First-principles data

LiLa2AgO2S2 in P-4m2; hybrid DFT (HSE06); calculated energy band gap: 3.33 eV
Ba2Ga3Si in P-6m2; DFT (r2SCAN); n(Ba 5p) per atom summed over filled states: 6.0; band center ε_5p − E_F of occupied Ba states: -13.76 eV; n(Ga 4s) per atom summed over filled states: 1.2; band center ε_4s − E_F of occupied Ga states: -6.54 eV; n(Ga 4p) per atom summed over filled states: 2.6; band center ε_4p − E_F of occupied Ga states: -2.40 eV